crystal	space group	system	theory	remark	result
hydroxyl-covered anatase TiO2(001) with a terminal OH density of 4.7 × 10¹⁴ cm⁻²	-	surface O atom (bonded to 2 Ti; 1.4 Å below the adsorbate-free surface's top heavy atom) beside intact adsorbed butanal, coverage 0.78 × 10¹⁴ cm⁻²	r2SCAN on r2SCAN+rVV10 geometries	the real surface's full reconstruction is left out; at best metastable, as a reacted form is lower; a bond of the surface opens	O Bader charge (ground state) -1.04 e; O Bader charge (core-hole state, incl. hole charge) -0.67 e
hydroxylated (-111) surface of monoclinic ZrO2 with 4.5 bridging OH groups per nm²	-	O atom (in C4H13HfN2O; bonded to H and Hf, and to Zr of the surface) of the adsorbed product of the step O-Hf(NMe2)3* + H2O → O-Hf(NMe2)2(OH)* + HNMe2 (earlier: Hf(NMe2)4 binds at O-H and loses NMe2 as HNMe2), coverage 0.75 × 10¹⁴ cm⁻²	r2SCAN on r2SCAN+rVV10 geometries	the product may have lower forms	O Bader charge (ground state) -1.35 e; O Bader charge (core-hole state, incl. hole charge) -0.83 e; adsorbate Bader electron gain in the core-hole state (overstates charge transfer) 0.22
clean Cu(100)	-	O atom (bonded to C, and to Cu of the surface; accepting an H bond from O) of intact adsorbed acetylacetone (enol), coverage 0.99 × 10¹⁴ cm⁻²	r2SCAN on r2SCAN+rVV10 geometries	-	O Bader charge (ground state) -1.20 e; O Bader charge (core-hole state, incl. hole charge) -0.75 e; adsorbate Bader electron gain in the core-hole state (overstates charge transfer) 0.73
hydroxylated (-111) facet of m-HfO2 bearing 2.3 terminal and 2.3 bridging OH groups plus 2.3 adsorbed H2O per nm²	-	surface O atom (bonded to 3 Hf, and to Hf of the adsorbate; 1.2 Å below the adsorbate-free surface's top heavy atom) beside intact adsorbed HfCl4, coverage 0.76 × 10¹⁴ cm⁻²	r2SCAN on r2SCAN+rVV10 geometries	a bond of the surface opens	O Bader charge (ground state) -1.36 e; O Bader charge (core-hole state, incl. hole charge) -0.83 e
hydroxylated (010) surface of β-Ga2O3 with OH densities of 5.8 nm⁻² (terminal) and 5.8 nm⁻² (bridging)	-	O atom (bonded to O and Ga of the surface; accepting an H bond from O) of reacted atomic O (turned into HO2 (with OH from the slab, on Ga)), coverage 0.73 × 10¹⁴ cm⁻²	r2SCAN on r2SCAN+rVV10 geometries	other products may be lower; less sure, as electrons probably drifted into a level that the hole pulls down	O Bader charge (core-hole state, incl. hole charge) -0.32 e; adsorbate Bader electron gain in the core-hole state (overstates charge transfer) 0.69
HfZrO4	Pc, No. 7	vacant Zr site next to substitutional Ta on the Hf site, polar orthorhombic phase, alternating Hf/Zr (001) layers, charge state -1	r²SCAN	-	O Bader charge averaged over 2 atoms located 2.9 Å from the center of the defect -1.33 e; atoms-in-molecules (AIM) charge of one oxygen atom 3.1 Å from the defect's center -1.28 e; atoms-in-molecules (AIM) charge of one oxygen atom 3.4 Å from the defect's center -1.30 e; atoms-in-molecules (AIM) charge of one oxygen atom 3.6 Å from the defect's center -1.31 e; atoms-in-molecules (AIM) charge of one oxygen atom 3.7 Å from the defect's center -1.32 e; atoms-in-molecules (AIM) charge of one zirconium atom 4.0 Å from the defect's center 2.67 e
hexagonal La2O3(0001) hydroxylated to 10.0 OH groups/nm²	-	surface O atom (bonded to 3 La, and to Hf of the adsorbate; 0.3 Å below the adsorbate-free surface's top heavy atom) beside the adsorbed product of the step O-Hf(NEtMe)3* + H2O → O-Hf(NEtMe)2(OH)* + HNEtMe (earlier: Hf(NEtMe)4 binds at O-H and loses NEtMe as HNEtMe), coverage 0.83 × 10¹⁴ cm⁻²	r2SCAN on r2SCAN+rVV10 geometries	one of several forms of this termination; the surface is metastable, as it has a lower form; the product may have lower forms; a little less sure, as it converged slowly	O Bader charge (core-hole state, incl. hole charge) -0.81 e
hydroxylated wurtzite ZnO(0001), with 5.6 bridging OH per nm²	-	surface O atom (bonded to H and 2 Zn; accepting an H bond from O; 0.2 Å above the adsorbate-free surface's top heavy atom) beside intact adsorbed SiF4, coverage 0.92 per nm²	r2SCAN on r2SCAN+rVV10 geometries	the slab has an unscreened polarization field; a bond of the surface opens	O Bader charge (ground state) -1.27 e; O Bader charge (core-hole state, incl. hole charge) -0.82 e